Computed values

When Ra3Re2O9 (R-3m) is calculated with hybrid DFT (HSE06), the max. abs. magnetic moment per Re atom (within atomic spheres) is 0.48 μ_B and the max. abs. magnetic moment per O atom (within atomic spheres) is 0.11 μ_B. We ran DFT (r2SCAN) on Ga3AuPt2Mg3 (P-62m) and found that its platinum electric field gradient (Vzz) is 15.2 ×10²¹ V/m² and its asymmetry parameter η of the Pt EFG tensor is 0.00. When NiMn2V3 (P4/mmm) is calculated with r²SCAN+SOC, the orbital moment of Mn for c-axis magnetisation is 0.011 μ_B, the orbital moment of Ni for c-axis magnetisation is 0.017 μ_B and the orbital magnetic moment of manganese with spins along the a axis is 0.011 μ_B. We ran HSE06+SOC on ordered Sn0.5Ge0.5S (Pmc21) and found that its ratio of c-axis electrical conductivity to relaxation time at 600 K without doping is 1.9e-05 ×10¹⁸ per Ω m s.